In4Ga3Sb3As4 (space group R3m)
functional: PET-OMAD-S (machine-learned potential)
formation energy per atom: -0.13 eV per atom

lanthanum nickel arsenide LaNiAs (space group I41md)
functional: DFT (PBEsol)
lowest optical-branch frequency at the BZ center (negative for an imaginary mode): 75.89 cm^-1

Zr6GaZn intermetallic (space group P-6m2)
functional: DFT (PBEsol)
remark: doubtful
electron-phonon resistivity at 300 K: 121.5 μΩ-cm

Na3MoO3F3 (space group R3), -1.5% biaxial strain parallel to (0001)
functional: HSE06 hybrid DFT
computed minimum direct band gap: 5.784 eV

barium cadmium indium oxide Ba2CdIn2O6 (space group C2/m)
functional: r2SCAN meta-GGA
mean In-site bond distance (CN = 3): 1.993 Å

Hf3Mn2In intermetallic (space group Cmmm)
functional: HSE06 hybrid DFT
remark: doubtful: a missing or small moment may come from starting with too little spin, or none; without LO-TO splitting
highest-frequency Γ mode without LO–TO splitting: 242 cm^-1

cesium copper cadmium sulfide CsCuCdS2 (space group Cmme)
functional: HSE06 hybrid DFT
computed energy band gap: 3.17 eV

cadmium magnesium zinc sulfide Cd2Mg3ZnS6 (space group P1)
functional: DFT (PBEsol)
cell volume per atom: 22.6 Å³ per atom

Ag2HgSiSe4 (space group I-42m), under +6.75% shear between [110] and [001]
functional: SG4
E_strain: 6.395 meV per atom
shear stress component: 1.208 GPa

lanthanum gold fluoride LaAu5F8 (space group I-4m2), lattice parameters set to LaAg5F8 values
functional: r2SCANh+SOC
computed energy band gap: 1.31 eV

TiTaP (space group Pmmn)
functional: MACE-MPA-0 (machine-learned potential)
remark: doubtful: it relaxed to a cell whose proportions differ from the given one's by over 8%
G_Hill: 50.58 GPa
Young's modulus (Voigt–Reuss–Hill average): 138.5 GPa
Poisson's ratio ν_H in the Hill approximation: 0.369
aggregate compressional wave velocity V_P: 5.172 km s⁻¹
v_t (polycrystal): 2.354 km s⁻¹
θ_D^el: 315.2 K

CaZn5S4Te2 (space group P3m1)
functional: r2SCAN meta-GGA
density ρ: 4.334 g/cc
mean nearest-neighbour distance: 2.429 Å
a: 4.010 Å
c lattice constant: 20.64 Å
mean Ca-site bond distance (CN = 4): 2.940 Å